First-principles data

Compound & Space group & Method & Result \\
\hline
Ca7Ni4Si13 & P4/m & DFT-r2SCAN & plasma frequency 2.43 eV; rms Fermi velocity 3.25 ×10⁵ m/s; resistivity times mean free path 29.1 ×10⁻¹⁶ Ω m²; lowest plasma frequency 1.65 eV; highest plasma frequency 3.51 eV; resistivity times mean free path along best axis 14.8 ×10⁻¹⁶ Ω m² \\
Mo7Cr & R-3m & DFT-r2SCAN & plasma frequency 4.03 eV; rms Fermi velocity 4.85 ×10⁵ m/s; resistivity times mean free path 16.3 ×10⁻¹⁶ Ω m²; lowest plasma frequency 3.98 eV; highest plasma frequency 4.12 eV; resistivity times mean free path along best axis 15.7 ×10⁻¹⁶ Ω m² \\
MnIrTe₄ & P2/m & r²SCAN+rVV10 & plasma frequency 2.64 eV; rms Fermi velocity 4.32 ×10⁵ m/s; resistivity times mean free path 32.9 ×10⁻¹⁶ Ω m²; lowest plasma frequency 1.98 eV; highest plasma frequency 2.97 eV; resistivity times mean free path along best axis 25.5 ×10⁻¹⁶ Ω m² \\
CoNi3 & I4/mmm & DFT-r2SCAN & plasma frequency 6.64 eV; rms Fermi velocity 4.41 ×10⁵ m/s; resistivity times mean free path 6.71 ×10⁻¹⁶ Ω m²; lowest plasma frequency 6.25 eV; highest plasma frequency 6.82 eV; resistivity times mean free path along best axis 5.90 ×10⁻¹⁶ Ω m² \\
CaPd₂In₂ & P2₁/m & DFT-r2SCAN & plasma frequency 4.78 eV; rms Fermi velocity 6.73 ×10⁵ m/s; resistivity times mean free path 15.0 ×10⁻¹⁶ Ω m²; lowest plasma frequency 3.65 eV; highest plasma frequency 5.60 eV; resistivity times mean free path along best axis 10.9 ×10⁻¹⁶ Ω m² \\
CeNi₉Si₂ & I4₁/amd & DFT-r2SCAN & plasma frequency 2.72 eV; rms Fermi velocity 2.52 ×10⁵ m/s; resistivity times mean free path 18.3 ×10⁻¹⁶ Ω m²; lowest plasma frequency 1.85 eV; highest plasma frequency 3.91 eV; resistivity times mean free path along best axis 9.96 ×10⁻¹⁶ Ω m² \\
CoGa₂ & Fddd & DFT-r2SCAN & plasma frequency 3.89 eV; rms Fermi velocity 4.11 ×10⁵ m/s; resistivity times mean free path 14.5 ×10⁻¹⁶ Ω m²; lowest plasma frequency 3.31 eV; highest plasma frequency 4.69 eV; resistivity times mean free path along best axis 11.5 ×10⁻¹⁶ Ω m² \\
Ir7Zn & Fm-3m & DFT-r2SCAN & plasma frequency 7.51 eV; rms Fermi velocity 6.12 ×10⁵ m/s; resistivity times mean free path 5.91 ×10⁻¹⁶ Ω m² \\
Ti₄Nb₂Al₃C₃ & C2/c & DFT-r2SCAN & plasma frequency 2.90 eV; rms Fermi velocity 3.44 ×10⁵ m/s; resistivity times mean free path 22.0 ×10⁻¹⁶ Ω m²; lowest plasma frequency 2.82 eV; highest plasma frequency 2.96 eV; resistivity times mean free path along best axis 19.6 ×10⁻¹⁶ Ω m² \\
Ti3WGa2 & P4/mmm & DFT-r2SCAN & plasma frequency 2.86 eV; rms Fermi velocity 3.39 ×10⁵ m/s; resistivity times mean free path 21.5 ×10⁻¹⁶ Ω m²; lowest plasma frequency 1.83 eV; highest plasma frequency 3.26 eV; resistivity times mean free path along best axis 17.1 ×10⁻¹⁶ Ω m² \\
SrAl₂ & Imma & DFT-r2SCAN & plasma frequency 2.42 eV; rms Fermi velocity 5.94 ×10⁵ m/s; resistivity times mean free path 54.2 ×10⁻¹⁶ Ω m²; lowest plasma frequency 1.86 eV; highest plasma frequency 3.09 eV; resistivity times mean free path along best axis 35.7 ×10⁻¹⁶ Ω m² \\
Ti₅IrPd₄ & P4/mmm & DFT-r2SCAN & plasma frequency 4.16 eV; rms Fermi velocity 3.47 ×10⁵ m/s; resistivity times mean free path 10.3 ×10⁻¹⁶ Ω m²; lowest plasma frequency 3.10 eV; highest plasma frequency 4.60 eV; resistivity times mean free path along best axis 8.65 ×10⁻¹⁶ Ω m² \\
Fe₄Ge & I4/m & DFT-r2SCAN & plasma frequency 5.40 eV; rms Fermi velocity 5.03 ×10⁵ m/s; resistivity times mean free path 10.6 ×10⁻¹⁶ Ω m²; lowest plasma frequency 5.34 eV; highest plasma frequency 5.52 eV; resistivity times mean free path along best axis 9.44 ×10⁻¹⁶ Ω m² \\
Zr₄SnC₂S & P6̄m2 & DFT-r2SCAN & plasma frequency 3.52 eV; rms Fermi velocity 4.52 ×10⁵ m/s; resistivity times mean free path 19.4 ×10⁻¹⁶ Ω m²; lowest plasma frequency 2.13 eV; highest plasma frequency 4.04 eV; resistivity times mean free path along best axis 15.1 ×10⁻¹⁶ Ω m² \\
CaIrSi & P4/nmm & DFT-r2SCAN & plasma frequency 3.83 eV; rms Fermi velocity 4.92 ×10⁵ m/s; resistivity times mean free path 17.2 ×10⁻¹⁶ Ω m²; lowest plasma frequency 3.81 eV; highest plasma frequency 3.85 eV; resistivity times mean free path along best axis 16.7 ×10⁻¹⁶ Ω m² \\
HfAg₉ & C2/m & DFT-r2SCAN & plasma frequency 4.52 eV; rms Fermi velocity 6.11 ×10⁵ m/s; resistivity times mean free path 16.0 ×10⁻¹⁶ Ω m²; lowest plasma frequency 3.95 eV; highest plasma frequency 4.87 eV; resistivity times mean free path along best axis 14.4 ×10⁻¹⁶ Ω m² \\
Sc5GeS4 & I4/m & DFT-r2SCAN & plasma frequency 4.71 eV; rms Fermi velocity 6.05 ×10⁵ m/s; resistivity times mean free path 14.1 ×10⁻¹⁶ Ω m²; lowest plasma frequency 4.48 eV; highest plasma frequency 5.14 eV; resistivity times mean free path along best axis 12.0 ×10⁻¹⁶ Ω m² \\
HfZrN2 & P63/mmc & DFT-r2SCAN & plasma frequency 1.74 eV; rms Fermi velocity 4.77 ×10⁵ m/s; resistivity times mean free path 83.8 ×10⁻¹⁶ Ω m²; lowest plasma frequency 1.36 eV; highest plasma frequency 2.31 eV; resistivity times mean free path along best axis 55.6 ×10⁻¹⁶ Ω m² \\
LuAuGe & P6₃mc & DFT-r2SCAN & plasma frequency 1.33 eV; rms Fermi velocity 3.42 ×10⁵ m/s; resistivity times mean free path 123 ×10⁻¹⁶ Ω m²; lowest plasma frequency 0.97 eV; highest plasma frequency 1.47 eV; resistivity times mean free path along best axis 104 ×10⁻¹⁶ Ω m² \\
ScNi4Ga2 & Fmmm & DFT-r2SCAN & plasma frequency 4.17 eV; rms Fermi velocity 3.43 ×10⁵ m/s; resistivity times mean free path 10.5 ×10⁻¹⁶ Ω m²; lowest plasma frequency 3.61 eV; highest plasma frequency 4.72 eV; resistivity times mean free path along best axis 9.00 ×10⁻¹⁶ Ω m² \\
Zr₂TiInN & P4/mmm & DFT-r2SCAN & plasma frequency 1.89 eV; rms Fermi velocity 2.64 ×10⁵ m/s; resistivity times mean free path 38.8 ×10⁻¹⁶ Ω m²; lowest plasma frequency 1.60 eV; highest plasma frequency 2.02 eV; resistivity times mean free path along best axis 36.0 ×10⁻¹⁶ Ω m² \\
Mn₂PdN & Pmmn & DFT-r2SCAN & plasma frequency 2.74 eV; rms Fermi velocity 3.63 ×10⁵ m/s; resistivity times mean free path 25.9 ×10⁻¹⁶ Ω m²; lowest plasma frequency 2.39 eV; highest plasma frequency 2.92 eV; resistivity times mean free path along best axis 23.7 ×10⁻¹⁶ Ω m² \\
HfAu2Zn & Fm-3m & DFT-r2SCAN & plasma frequency 6.19 eV; rms Fermi velocity 8.29 ×10⁵ m/s; resistivity times mean free path 11.1 ×10⁻¹⁶ Ω m² \\
Ca₁₃Pd₂ & P1̄ & DFT-r2SCAN & plasma frequency 2.68 eV; rms Fermi velocity 3.36 ×10⁵ m/s; resistivity times mean free path 25.1 ×10⁻¹⁶ Ω m²; lowest plasma frequency 2.63 eV; highest plasma frequency 2.73 eV; resistivity times mean free path along best axis 24.1 ×10⁻¹⁶ Ω m² \\
ScMgAuSn & Pmmm & DFT-r2SCAN & plasma frequency 5.30 eV; rms Fermi velocity 7.63 ×10⁵ m/s; resistivity times mean free path 14.0 ×10⁻¹⁶ Ω m²; lowest plasma frequency 4.76 eV; highest plasma frequency 5.70 eV; resistivity times mean free path along best axis 12.7 ×10⁻¹⁶ Ω m² \\
Pt₄AuZn & P4/mmm & DFT-r2SCAN & plasma frequency 6.64 eV; rms Fermi velocity 6.68 ×10⁵ m/s; resistivity times mean free path 8.10 ×10⁻¹⁶ Ω m²; lowest plasma frequency 5.15 eV; highest plasma frequency 7.27 eV; resistivity times mean free path along best axis 6.73 ×10⁻¹⁶ Ω m² \\
Ba₆Si₂Bi & Immm & DFT-r2SCAN & plasma frequency 1.15 eV; rms Fermi velocity 2.86 ×10⁵ m/s; resistivity times mean free path 115 ×10⁻¹⁶ Ω m²; lowest plasma frequency 0.80 eV; highest plasma frequency 1.55 eV; resistivity times mean free path along best axis 67.0 ×10⁻¹⁶ Ω m² \\
FeCo & P4mm & DFT-r2SCAN & plasma frequency 6.61 eV; rms Fermi velocity 6.47 ×10⁵ m/s; resistivity times mean free path 10.3 ×10⁻¹⁶ Ω m²; lowest plasma frequency 6.56 eV; highest plasma frequency 6.64 eV; resistivity times mean free path along best axis 9.54 ×10⁻¹⁶ Ω m² \\
SrCaCu₄Al₂ & P6̄m2 & DFT-r2SCAN & plasma frequency 5.85 eV; rms Fermi velocity 8.14 ×10⁵ m/s; resistivity times mean free path 12.6 ×10⁻¹⁶ Ω m²; lowest plasma frequency 2.68 eV; highest plasma frequency 6.92 eV; resistivity times mean free path along best axis 9.31 ×10⁻¹⁶ Ω m² \\
Ir₂VSi & P4/mmm & DFT-r2SCAN & plasma frequency 4.66 eV; rms Fermi velocity 5.54 ×10⁵ m/s; resistivity times mean free path 15.8 ×10⁻¹⁶ Ω m²; lowest plasma frequency 4.60 eV; highest plasma frequency 4.70 eV; resistivity times mean free path along best axis 15.2 ×10⁻¹⁶ Ω m² \\
WFeB₂ & Amm2 & DFT-r2SCAN & plasma frequency 4.80 eV; rms Fermi velocity 4.47 ×10⁵ m/s; resistivity times mean free path 10.2 ×10⁻¹⁶ Ω m²; lowest plasma frequency 4.37 eV; highest plasma frequency 5.18 eV; resistivity times mean free path along best axis 8.24 ×10⁻¹⁶ Ω m² \\
Ba₃Pt₄Sb₄ & Immm & r²SCAN+rVV10 & plasma frequency 3.14 eV; rms Fermi velocity 5.68 ×10⁵ m/s; resistivity times mean free path 30.7 ×10⁻¹⁶ Ω m²; lowest plasma frequency 1.93 eV; highest plasma frequency 4.03 eV; resistivity times mean free path along best axis 21.5 ×10⁻¹⁶ Ω m² \\